Simulation summary

compound	symmetry	case	theory	remark	result
PdNi4Cu3	P2/c	-	WC	doubtful: the average over energy may be far from the value at the Fermi level itself, and can even change the other way	spin polarization around the Fermi energy -42.90 %
GeNi8	I4/mmm	neutral nickel vacancy (V_Ni) (next to 2 Ge and 10 Ni), 27 atoms per supercell	r2SCAN+rVV10	doubtful: the average over energy may be far from the value at the Fermi level itself, and can even change the other way	spin polarization around the Fermi energy -58.48 %
BaMo2O6	P-31m	-	r²SCAN	-	spin polarization around the Fermi energy 95.35 %; highest spin moment of any atom 0.998 Bohr magnetons
CePd2Si2	-	(100) surface slab, ~8 Å thick, outermost Ce replaced by La	GGA-PBEsol	-	spin polarization around the Fermi energy 19.90 %; highest spin moment of any atom 0.284 Bohr magnetons
Ga3V	I4/mmm	(100) surface plane, slab thickness = 3.7 Å	WC	doubtful	spin polarization around the Fermi energy 3.50 %
CoInIrSc	F-43m	hafnium-for-scandium substitution (Hf_Sc), substitution level 1/8	HISS	doubtful	spin polarization around the Fermi energy -12.38 %; cell spin magnetic moment 7.349 Bohr magnetons; highest spin moment of any atom 1.751 Bohr magnetons
BrEu2P	R-3m	(10-10) surface plane, slab thickness = 6.1 Å	r²SCAN	-	spin polarization around the Fermi energy 100 %; highest spin moment of any atom 6.579 Bohr magnetons
rhombohedral LaNiO3	-	iron-for-nickel substitution (Fe_Ni), substitution level 1/8	HSE	-	spin polarization around the Fermi energy 100 %; cell spin magnetic moment 12 Bohr magnetons
Fe2LaNi7Y2	C2	-	BEEF-vdW	-	spin polarization around the Fermi energy -45.49 %; highest spin moment of any atom 2.425 Bohr magnetons
InNi3	Pm-3m	-	r²SCAN	doubtful: the average over energy may be far from the value at the Fermi level itself, and can even change the other way	spin polarization around the Fermi energy -50.84 %
Al3FeSi2Ti3	P31m	neutral iron on the titanium site (Fe_Ti), 27 atoms per supercell	HSE	-	spin polarization around the Fermi energy -2.02 %; highest spin moment of any atom 3.004 Bohr magnetons
Fe3O12RuSr4	P4/mmm	neutral interstitial boron atom (B_i), 40 atoms per supercell	r²SCAN	-	spin polarization around the Fermi energy -76.72 %; highest spin moment of any atom 3.751 Bohr magnetons
Fe3CoNi	P4mm	(110) surface, 3.5 Å film	GGA-PBEsol	doubtful	spin polarization around the Fermi energy -69.12 %
Co2Ni	-	(001) film, about 10 Å thick ({100} on the underlying cubic axes)	GGA-PBEsol	doubtful	spin polarization around the Fermi energy -80.33 %
Co2CsSe2	I4/mmm	zinc-for-cobalt substitution (Zn_Co), with 25% zinc	WC	doubtful: the result may owe much to the strain of another method's geometry	spin polarization around the Fermi energy -70.44 %; cell spin magnetic moment 6.979 Bohr magnetons; highest spin moment of any atom 2.001 Bohr magnetons
MnNi2Zn	Fm-3m	(110) surface, 6.0 Å film	r²SCAN	doubtful	spin polarization around the Fermi energy -34.85 %
N4Nb2TaV	P-6m2	(11-20) surface plane, slab thickness = 5.8 Å	r²SCAN	-	spin polarization around the Fermi energy 17.17 %; highest spin moment of any atom 1.123 Bohr magnetons
Al3Co4Ta	I4/mmm	zinc-for-aluminum substitution (Zn_Al) (site 2 of 2), substitution level 1/12	HSE12	doubtful	spin polarization around the Fermi energy -31.90 %; cell spin magnetic moment 12.99 Bohr magnetons
full-Heusler Co2MnSi	-	tantalum-for-cobalt substitution (Ta_Co), substitution level 1/16	GGA-PBEsol	doubtful: the average over energy may be far from the value at the Fermi level itself, and can even change the other way	spin polarization around the Fermi energy 41.10 %
C2SiTi2W	P3m1	manganese-for-titanium substitution (Mn_Ti) (site 3 of 4), substitution level 1/16	r2SCAN+rVV10	-	spin polarization around the Fermi energy 1.26 %; cell spin magnetic moment 2.428 Bohr magnetons; highest spin moment of any atom 2.383 Bohr magnetons
CeGa6Ni	P4/mmm	neutral cerium vacancy (V_Ce), 32 atoms per supercell	GGA-PBEsol	doubtful	spin polarization around the Fermi energy 12.24 %; cell spin magnetic moment 0.599 Bohr magnetons
MnCo2Ge	Fm-3m	Al substituting for Mn, 1 in 8	GGA-PBEsol	doubtful: the average over energy may be far from the value at the Fermi level itself, and can even change the other way	spin polarization around the Fermi energy 58.24 %
AgCo3	P-6m2	gold-for-silver substitution (Au_Ag), substitution level 1/9	r²SCAN	-	spin polarization around the Fermi energy -67.54 %
Ag2F6Ir	P-31m	neutral fluorine vacancy (V_F), 27 atoms per supercell	r²SCAN	-	spin polarization around the Fermi energy -70.47 %; cell spin magnetic moment 2 Bohr magnetons; highest spin moment of any atom 0.456 Bohr magnetons
CoIn	P6/mmm	(10-10) surface plane, slab thickness = 10.4 Å	GGA-PBEsol	doubtful	spin polarization around the Fermi energy -53.03 %
Co7Nb5Ta	R3m	tin-for-niobium substitution (Sn_Nb) (site 5 of 5), with 20% tin	r²SCAN	-	spin polarization around the Fermi energy -23.54 %; highest spin moment of any atom 1.830 Bohr magnetons
MoNb2S8Zr	Imm2	-	rVV10	-	spin polarization around the Fermi energy -6.90 %; highest spin moment of any atom 0.382 Bohr magnetons
Tl2VF6	Fm-3m	neutral F interstitial, 36-atom cell	r²SCAN	-	spin polarization around the Fermi energy 96.05 %; cell spin magnetic moment 3 Bohr magnetons; highest spin moment of any atom 0.758 Bohr magnetons
gamma′-AlNi3	Pm-3m	lithium-for-aluminum substitution (Li_Al), substitution level 1/8	GGA-PBEsol	doubtful: the average over energy may be far from the value at the Fermi level itself, and can even change the other way	spin polarization around the Fermi energy -26.99 %
Co2CrIr	Cmcm	manganese-for-cobalt substitution (Mn_Co), substitution level 1/16	GGA-PBEsol	-	spin polarization around the Fermi energy 0.07 %
CrIr	P-6m2	(11-20) surface plane, slab thickness = 4.0 Å	r2SCAN+rVV10	doubtful	spin polarization around the Fermi energy 73.07 %
CrRu5Si4	P4/mmm	-	DFT-LDA	not the ground state; doubtful	spin polarization around the Fermi energy -5.11 %